Simulation summary

compound, space group, case, theory, result
CdCs2S2, "Ibam, orthorhombic", -, MS1, ΔHf -1.07 eV/atom
InAuPd4, "C2/m, monoclinic", at 9 GPa, GGA-PBEsol, V/N 15.0 A^3/atom